| Crystal | Symmetry | Case | Method | Remark | Result | experimental value |
|---|---|---|---|---|---|---|
| AlN | - | (10-10) slab, 5.4 Å thin film | PW91 | - | valence band maximum below the vacuum level 5.72 eV | AlN (P63mc): ionisation energy 9.5 eV (air-exposed epitaxial film, unchanged after sputter and anneal, synchrotron ARUPS) |
| hexagonal WSSe | P-6m2 | vanadium substitutional on tungsten (next to 6 Se), substitution level 1/12 | DFT-PBEsol | doubtful | total magnetic moment per cell 0.362 Bohr magnetons; highest spin magnetic moment among all atomic sites 0.191 Bohr magnetons | - |
| Pt2Si3 | P63/mmc | (0001) surface, 12.1 Å film | DFT-PBEsol | - | γ_surf 1.33 J m-2 | - |
| monoclinic BiSb3Se3Te3 | Pm | 2D slab, 3 ML | PBE+D3(BJ) | - | mean nearest-neighbour distance 2.932 angstrom; separation of the outermost nuclei along the surface normal 26.84 angstrom; average layer spacing d_avg 9.760 angstrom | - |
| α-Sn | - | (110) slab, 11.6 Å film with H-terminated surfaces | DFT-PBEsol | - | CBM depth below vacuum 4.15 eV | - |
| rhombohedral GaF3 | R-3c | - | DFT (LDA) | - | calculated width of the largest electronic gap close to EF 4.305 eV; calculated electronic gap between occupied and empty levels 4.305 eV | band gap 9.8 eV |
| monoclinic IrPtSi2 | P21/m | neutral iridium-site vacancy (V_Ir), 32-atom supercell | DFT-PBEsol | - | mean radial displacement of the defect's first coordination shell (positive outward) -0.054 angstrom; largest displacement magnitude among host-lattice atoms 0.151 angstrom | - |
| wurtzite ZnS | - | (11-20) slab, 3.8 Å thin film | DFT-PBEsol | - | γ_surf 0.42 J m-2 | - |